DFT results

ZrTiNi2Ge2 (space group R3m), La incorporated on the Zr sublattice, on 1 of 4 sublattice sites | DFT-r2SCAN | computed widest gap in the density of states around EF: 0.651 eV | computed energy gap between occupied and unoccupied states: 0.000 eV
PbCl2, slab cut parallel to the (001) plane, thickness ~9 Å, Br replacing the outermost Cl atoms | rev-vdW-DF2 | computed VBM–CBM gap: 3.08 eV
Pb4SnS5 (space group C2/m), neutral Sn-on-Pb antisite (site 1 of 2), pure-element reservoirs, 30-atom supercell | rVV10 | E_form: 0.23 eV
Ta2MoO6 (space group C2/m) | HSEsol | net magnetization: 0.44 μB per atom
Ba2AuP (space group R-3m), neutral interstitial H, periodic cell with 28 atoms | DFT-r2SCAN (remark: doubtful) | net spin magnetic moment per cell: 0.247 μ_B | largest on-site spin moment: 0.009 μ_B
Y3AuAl3Si2 (space group P-62m) | DFT (LDA) | density of states within about 0.2 eV of the Fermi energy: 0.515 states/eV per atom
Ti2TaW2N5 (space group P3m1), S incorporated on the N sublattice (next to 3 Ta and 3 Ti), on 1 of 20 sublattice sites | PET-MAD-S 1.6 (machine-learned potential) | energy of substitution: 2.45 eV
Au5Ag4In6 (space group Cm), Zn incorporated on the Ag sublattice (site 3 of 4), on 1 of 12 sublattice sites | DFT-r2SCAN | density of states within about 0.4 eV of the Fermi energy: 0.343 states/eV per atom
TaMo6 (space group R-3) | PET-OMat-S (machine-learned potential) | bulk modulus B: 242 GPa
beta1-Cu3Al (space group Fm-3m), Cr incorporated on the Cu sublattice (next to 4 Al and 4 Cu), on 1 of 24 sublattice sites | AM05 (remark: doubtful) | net spin magnetic moment per cell: 2.908 μ_B
TaPtS2Se2 (space group Cm), sheet, 2 layers | HSE06+D3(BJ) | density of states within about 0.2 eV of the Fermi energy: 0.496 states/eV per atom
VSn4S3Se7 (space group P3m1), In incorporated on the Sn sublattice (site 2 of 4), on 1 of 12 sublattice sites | rVV10 | density of states within about 0.4 eV of the Fermi energy: 0.424 states/eV per atom | degree of spin polarisation around EF: 38.49 % | largest on-site spin moment: 1.477 μ_B
Ti2TaW2Mo4(001) surface (space group C2/m), slab thickness = 13.4 Å | r2SCAN+SOC | work function: 4.59 eV
Cu2RhSe4(001) surface (space group P2/m), slab thickness = 17.1 Å | DFT-r2SCAN | work function: 5.18 eV
BeHg2Te3 (space group Cmc21) | MACE-MPA-0 (machine-learned potential) | isotropic shear modulus μ (Hill approximation): 17.21 GPa | VRH Young's modulus: 45.18 GPa | Poisson's ratio (Voigt–Reuss–Hill average): 0.313 | isotropic aggregate VP: 3.013 km/s | aggregate shear-wave velocity VS: 1.573 km/s | Debye temperature (elastic): 165.8 K
Zr4NS, slab cut parallel to the (110) plane, film thickness ca. 8 Å, Miller indices {100} referred to the underlying tetragonal lattice | DFT-HSE06 | computed VBM–CBM gap: 0.00 eV